When NiIrO$_3$ (R3c) is calculated with r2SCAN, the largest atomic magnetic moment is 1.46 Bohr magnetons, the magnetic polarization J is 0.23 T, the modulus of the electron spin polarization P(E$_F$) is 100 % and the energy gain of the FM state over the most stable alternative spin configuration is 30 meV per magnetic atom. We ran HSE06 on InAlO$_2$ (Pna2$_1$) and found that its computed VBM–CBM gap is 1.69 eV. We ran r2SCAN on TlBa$_6$Lu$_2$Ta$_3$O$_{18}$ (I4/m) and found that its volume per atom is 14.8 Å³/atom. We ran HSE06+D3 on K2SeS4 (P-1) and found that its computed VBM–CBM gap is 2.03 eV. When PtGe$_2$Te$_2$I$_2$Br$_2$ (P$\bar{3}$m1) is calculated with HSE06, the computed VBM–CBM gap is 1.05 eV. We ran band alignment in G0W0 (on r2SCAN's bands) on a (0001)-oriented surface of ScGeH$_3$CO$_3$ (R$\bar{3}$) and found that its G0W0 ionization potential of the most stable surface is 7.77 eV and its E$_{vac}$ − E$_{CBM}$ (G0W0, most stable face) is 0.74 eV. When a (100)-oriented surface of SiBAsO$_6$ (C2) (against: CdTe) is calculated with r2SCAN+rVV10, the ionisation potential from a semi-local functional is 9.86 eV and the CBM depth below vacuum (semi-local functional) is 4.73 eV. We ran r2SCAN on Mn$_4$GeSe$_8$ (F$\bar{4}$3m) and found that its heat of formation is -0.62 eV/atom. When La$_6$Mg$_{19}$Al$_4$ (F$\bar{4}$3m) is calculated with r2SCAN, the net spin moment is 0.00 Bohr magnetons per atom. When WSi$_2$P$_2$ (P6$_3$/mmc) is calculated with r2SCAN, the net spin moment is 0.00 Bohr magnetons per atom. When HfSb$_6$SiTe$_{12}$ (P3m1) is calculated with r2SCAN+rVV10, the modulus of elasticity in shear is 18 GPa and the Young's modulus is 46 GPa. We ran r2SCAN+rVV10 on orthorhombic LaAcN2 (Pmm2) and found that its heat of formation is -1.47 eV/atom. We ran r2SCAN on Hf2ZnN (Cmcm) and found that its volume per atom is 14.9 Å³/atom. When BaSr$_2$BiI$_2$Br (P4/mmm) is calculated with r2SCAN, the modulus of elasticity in shear is 14 GPa and the Young's modulus is 36 GPa. When monostrontium ruthenate (C2/m) is calculated with r2SCAN (remark: the magnetic order is undecided), the net spin moment is 0.13 Bohr magnetons per atom. In the lab, SrRuO3 (Pnma) shows a saturation moment per atom of 0.32 μB. We ran r2SCAN on the H$_\text{i}$ defect in BeMoN$_2$ (R3m) (remark: may include the filling of a band) and found that its H binding energy (one added atom) is -2.28 eV. We ran band alignment in G0W0 (on r2SCAN's bands) on the (10-14) surface of CsYTe2 (R-3m) and found that its G0W0 ionization potential is 5.36 eV and its E$_{vac}$ − E$_{CBM}$ (G0W0, most stable face) is 2.76 eV. When Sc$_4$O$_4$(OH)$_2$S (R$\bar{3}$m) is calculated with vdW-DF-cx, the heat of formation is -2.85 eV/atom. When a (001)-oriented surface of Cu$_2$NiMn$_3$O$_8$ (C2/m) is calculated with r2SCAN+U, the ΔE$_{ads}$(H$_2$O) at a metal/metalloid cation site is -1.18 eV, the ΔE$_{ads}$(CO) at a metal/metalloid cation site is -2.24 eV and the E$_{ads}$(CO) − E$_{ads}$(H$_2$O) on a metal or metalloid ion is -1.06 eV. When Cs$_2$AgYCl$_6$ (Fm$\bar{3}$m) is calculated with r2SCAN+rVV10, the CBM effective mass is 1.14 m₀. We ran r2SCAN+rVV10 on GdAu$_{15}$Se$_{16}$ (P2/m) (remark: the magnetic order is undecided) and found that its largest atomic magnetic moment is 6.95 Bohr magnetons, its magnetic polarization J is 0.11 T and its energy gain of the FM state over the most stable alternative spin configuration is -3 meV per magnetic atom. When Pd8CuAg5Hg2 (C2/m) is calculated with r2SCAN, the modulus of elasticity in shear is 38 GPa and the Young's modulus is 103 GPa. When the (100) surface of TaVO5 (Pnma) (slab: large) is calculated with the study of adsorption in HSE06+D4 (starting from r2SCAN+rVV10's structures), the adsorption energy ΔE_H calculated with HSE06+D4 is -0.50 eV. We ran r2SCAN on RbAu (P63/mmc) and found that its heat of formation is -0.17 eV/atom. We ran r2SCAN+rVV10 on In$_2$Se$_2$S (I4$_1$md) and found that its modulus of elasticity in shear is 8 GPa and its Young's modulus is 20 GPa. When ThGe (P6$_3$/mmc) is calculated with r2SCAN, the ρ$_{calc}$ is 8.68 g/cm3, the atomization energy per atom is 5.53 eV/atom and the Fermi-level density of states is 0.636 per eV per atom. In experiments on ThGe (NaCl type, Fm-3m), the density is 9.15 g/cm³ (pycnometry). We ran r2SCAN on Nb$_2$GeB$_2$ (Pmmn) and found that its heat of formation is -0.61 eV/atom. When Sc$_6$Cu$_6$Be$_{14}$Zn$_3$ (R$\bar{3}$m) is calculated with r2SCAN, the volume per atom is 12.2 Å³/atom. When Cu2ZnSiSe4 (I-42m) is calculated with HSE06, the computed direct band gap is 1.57 eV and the computed E$_g$^SOC is 1.49 eV. In the lab, Cu2ZnSiSe4 (wurtz-stannite, Pmn21) shows a smallest direct gap of 2.35 eV (300 K) and a band gap of 2.2 eV (300 K, indirect). We ran r2SCAN on Ni$_2$Cu$_3$Al$_3$ (R$\bar{3}$m) and found that its ρ$_{calc}$ is 6.77 g/cm3, its energy above the lowest-energy combination of other phases is 25 meV atom⁻¹, its atomization energy per atom is 4.38 eV/atom and its Fermi-level density of states is 0.37 per eV per atom. We ran r2SCAN on a (100)-oriented surface of Ti$_4$N$_5$H (I4) and found that its surface energy is 1.52 J/m2. We ran r2SCAN on SrAg$_2$GeS$_4$ (I$\bar{4}$2m) and found that its heat of formation is -0.88 eV/atom.